AuCl in I4_1/amd, no. 141
functional: r2SCAN+rVV10
avg. Bader vol. (Au): 23.5 Å3
avg. Bader vol. (Cl): 25.0 Å3

La4O3N in Pm-3m, no. 221
functional: r2SCAN meta-GGA
real relative permittivity (n² − k²) at 633 nm: -3.6
imaginary part of the dielectric function at 633 nm: 1.5

CuHg2AlS4 in I-4
functional: r2SCAN meta-GGA
Bader partial charge averaged over Cu sites: 0.55 e
Bader partial charge averaged over Hg sites: 0.59 e
Bader partial charge averaged over Al sites: 2.33 e
Bader partial charge averaged over S sites: -1.02 e

C5H9Br4FeN2 in P2_1, no. 4
functional: r2SCAN+rVV10
electron effective mass m_e* at 2° from c: 14 m₀
electron effective mass at 2° from the normal to the bc plane: 24 m₀

Ti2ZnSb3 in P-4m2
functional: r2SCAN meta-GGA
d ln μ/d ln V of the magnetic moment μ: 11.6
bulk modulus: 93.1 GPa

Al5Ag3 in Cm, no. 8
functional: r2SCAN meta-GGA
imaginary part of the interband dielectric function at 3 eV: 11
imaginary part of the interband dielectric function at 5 eV: 2.4

Nb2TiTe4 in C2/m, no. 12
functional: r2SCAN meta-GGA
modulus of rigidity: 41.9 GPa
Young's modulus: 104 GPa
negative ratio of transverse to axial strain: 0.24
ρ_calc: 7.16 g/cm^3
bulk modulus: 67.6 GPa
universal elastic anisotropy (A_U): 0.38

Zn7Ga3 in C2/m
functional: r2SCAN meta-GGA
theoretical band gap E_g: 0.00 eV